Computed values

[HSE06 + SOC] Mo1 O3 [Pc], electron carriers: Seebeck coefficient S at T = 900 K and doping concentration 1e+18 cm⁻³ = -807 μV K⁻¹, Seebeck coefficient S at T = 900 K and doping concentration 1e+19 cm⁻³ = -609 μV K⁻¹, Seebeck coefficient S at T = 900 K and doping concentration 1e+20 cm⁻³ = -411 μV K⁻¹, Seebeck coefficient S at T = 900 K and doping concentration 1e+21 cm⁻³ = -217 μV K⁻¹
[r2SCAN] Na2 O4 Pd3 [Immm], for T = 300 K: intragrain lattice thermal conductivity along a for a grain size of 100 nm = 22 W/m-K, κ_L ∥ b (within one 100 nm grain) = 13 W/m-K, κ_L along c in a single 100 nm grain = 3.1 W/m-K
[r2SCAN] Sr2NH [R-3m], at 300 K: median group speed of heat-carrying modes in the direction of best heat conduction = 2.0 km s⁻¹, median τ of heat-carrying phonons along the κ_max direction = 10 ps
[r2SCAN] Fe1 Se4 V2 [Cm]: arithmetic mean of the phonon frequencies = 167 1/cm, Debye temp. (from avg. phonon frequency) = 321 K, largest phonon band gap = 0 1/cm, zero-point energy = 31.1 meV atom⁻¹, c_V(298 K) = 0.347 kJ/(kg K)